Simulation summary

Formula	Symmetry	Case	Method	Energy relative to the unstrained cell [meV/atom]	Mean in-plane stress, positive in tension [GPa]
Ge5Si9	R3m	+1% biaxial strain in (10-10), no Poisson relaxation	Tersoff (force field)	2.852	2.117